First-principles data

With r2SCAN, we obtain for CsKLiGaF₆ [F4̄3m] a density of 4.25 g/cm3, an energy relative to competing phases of 55 meV per atom and a cohesive energy per atom of 4.17 eV/atom.
With PBEsol, from the optical spectrum, we obtain for Th2SiP [R-3m] (wavelength: 633, thickness: 10) a free-carrier plasma energy of 3.98 eV.